Simulation summary

Formula & Symmetry & Method & Result \\
\hline
triclinic C$_{4}$H$_{6}$CdO$_{6}$ & P$\bar{1}$ & r²SCAN+rVV10 & nearest-neighbour H–O distance 0.98 Å; nearest-neighbour H–C distance 1.08 Å; nearest-neighbour C–O distance 1.25 Å; nearest-neighbour Cd–O distance 2.28 Å \\
Sr2NiRh3As4 & P-4m2 & r2SCAN & nearest-neighbour Rh–As distance 2.47 Å; nearest-neighbour Ni–As distance 2.49 Å; nearest-neighbour Sr–As distance 3.25 Å \\
monoclinic Na$_{3}$CrTi$_{2}$S$_{6}$ (sodium chromium titanium sulfide) & C2/m & r2SCAN & nearest-neighbour Cr–S distance 2.43 Å; nearest-neighbour Ti–S distance 2.47 Å; nearest-neighbour Na–S distance 2.80 Å \\
Zn2GaCr3Te8 & R-3m & r²SCAN+rVV10 & nearest-neighbour Zn–Te distance 2.63 Å; nearest-neighbour Cr–Te distance 2.73 Å; nearest-neighbour Ga–Te distance 2.79 Å \\
USc₃Tl₄S₈ & R3̄m & r2SCAN & nearest-neighbour Sc–S distance 2.62 Å; nearest-neighbour U–S distance 2.75 Å; nearest-neighbour Tl–S distance 3.15 Å \\
tetragonal Ca$_{2}$MnPt$_{3}$Si$_{4}$ (calcium manganese platinum silicide) & P$\bar{4}$m2 & r2SCAN & nearest-neighbour Pt–Si distance 2.42 Å; nearest-neighbour Mn–Si distance 2.49 Å; nearest-neighbour Ca–Si distance 3.13 Å \\
rhombohedral Cr$_{2}$ZnGeO$_{6}$ & R3 & r²SCAN+U & nearest-neighbour Ge–O distance 1.86 Å; nearest-neighbour Zn–O distance 1.96 Å; nearest-neighbour Cr–O distance 1.97 Å \\
orthorhombic Sc$_{2}$HfPt$_{3}$ intermetallic & Immm & r2SCAN & nearest-neighbour Hf–Pt distance 2.72 Å; nearest-neighbour Sc–Pt distance 2.74 Å \\
tetragonal Sc$_{4}$Co$_{3}$Ga$_{16}$ intermetallic & P4/mmm & r2SCAN & nearest-neighbour Co–Ga distance 2.31 Å; minimum Ga–Ga interatomic distance 2.56 Å; nearest-neighbour Sc–Ga distance 2.87 Å \\
monoclinic C$_{5}$H$_{5}$CuN$_{3}$O$_{6}$ & C2/c & r²SCAN+rVV10 & nearest-neighbour O–H distance 0.98 Å; nearest-neighbour C–H distance 1.08 Å; nearest-neighbour C–O distance 1.23 Å; nearest-neighbour O–N distance 1.23 Å; nearest-neighbour C–N distance 1.33 Å; nearest-neighbour Cu–O distance 1.97 Å \\
tetragonal LaRh$_{3}$As (lanthanum rhodium arsenide) & I4mm & r2SCAN & nearest-neighbour Rh–As distance 2.35 Å; nearest-neighbour La–Rh distance 3.03 Å \\
monoclinic C$_{10}$H$_{14}$S$_{2}$ & C2/c & r²SCAN+rVV10 & nearest-neighbour C–H distance 1.08 Å; minimum C–C interatomic distance 1.39 Å; nearest-neighbour C–S distance 1.80 Å \\
monoclinic Ag$_{5}$ZnGa$_{4}$ intermetallic & C2/m & r2SCAN & nearest-neighbour Zn–Ga distance 2.62 Å; nearest-neighbour Ag–Ga distance 2.64 Å \\
Heusler Pd2TiAl & Fm-3m & r2SCAN & nearest-neighbour Pd–Al distance 2.69 Å; nearest-neighbour Pd–Ti distance 2.69 Å \\
monoclinic CH$_{6}$N$_{2}$OS & P2$_{1}$/c & r²SCAN+rVV10 & nearest-neighbour H–O distance 0.98 Å; nearest-neighbour H–N distance 1.01 Å; nearest-neighbour C–N distance 1.33 Å; nearest-neighbour C–S distance 1.72 Å \\
tetragonal Ag$_{5}$Au$_{4}$Ge (silver gold germanide) & P4/mmm & r2SCAN & minimum Ag–Ag interatomic distance 2.89 Å; minimum Au–Au interatomic distance 2.89 Å; minimum Ge–Ge interatomic distance 2.89 Å \\